First-principles data

monoclinic La₂ZnPdO₆ [P2₁/c, monoclinic], Pd-on-La antisite; r2SCAN with HSE06 band edges; zero-phonon energy for electron capture at a centre of charge +1 1.61 eV; lattice reorganization energy λ (e⁻ capture, initial q = +1) 0.88 eV; mean phonon energy Eph for capture of an electron by the +1 charge state 38 meV; lower-bound estimate of the Huang–Rhys parameter S for electron trapping in charge state +1 23.0; classical energy barrier to non-radiative electron capture by the defect in charge state +1 0.15 eV; luminescence band maximum for radiative capture of an electron by the defect with charge +1 0.73 eV
K4SnO4 [P-1], Sb on Sn's site, in the growth that favours it most; r2SCAN with HSE06 band edges; defect formation energy of the +1 charge state for EF at the valence band edge -2.66 eV
tetragonal Mg₃Pd₄Ga [I4/mmm, tetragonal], (1 0 1) surface, top layer half a layer of Mg, then Pd; DFT-r2SCAN; E_surf 1.35 J/m2
Al3CoC3 [R-3m], random alloy; DFT-r2SCAN; mean nearest-neighbour Al–C distance 2.05 Å; mean nearest-neighbour Co–C distance 2.02 Å
rhombohedral Sc₃S₂ [R-3m, rhombohedral], (01-15) surface, top layer Sc, then S, Sc and S; DFT-r2SCAN; scalar surface stress ½ Tr f (positive if tensile) 1.2 N/m
tetragonal AgCd₂AlO₄ [I-42m, tetragonal], (0 0 1) surface, top layer half a layer of Cd, then 2 O, from the bulk band edges; DFT-r2SCAN; conduction band minimum below the vacuum level 4.73 eV
orthorhombic RuAl₆ [Cmcm, orthorhombic], neutral Al-site vacancy, Wyckoff position 8f (0, 0.36, 0.1), in the Al-rich limit; DFT-r2SCAN; formation energy without structural relaxation 0.86 eV; net magnetic moment change Δμ 0.0 μB
ordered inverse spinel MgGa₂O₄ [P4₁22, tetragonal], F incorporated on the O sublattice, Wyckoff 8d, x = 0.01, y = 0.26, z = 0.75, optimal growth conditions for forming this defect; r2SCAN with HSE06 band edges (remark: further charges may be stable); defect formation energy of the +1 charge state for EF at the valence band edge -2.69 eV
Ag2CdSiTe4 [I-42m], (112) surface, ending in 2 Te over Te, from the bulk band edges; r2SCAN+rVV10; IP 5.33 eV
PtS2 [R-3m], neutral Pt vacancy, Pt-rich; r2SCAN+rVV10; net magnetic moment change Δμ 0.0 μB
Ge(TeO3)2 [P21/c], (001) surface, ending in half a plane of O over half a plane of Ge, half a plane of O and O; DFT-r2SCAN; E_surf 0.86 J/m2
L10 MnPd [P4/mmm, tetragonal], dilute limit of V doping; DFT-r2SCAN (remark: it replaces Mn); ΔH_soln (at solute saturation) -0.18 eV; solute misfit volume 0.2 Å³ per solute atom; magnetic moment m of the solute 2.5 μB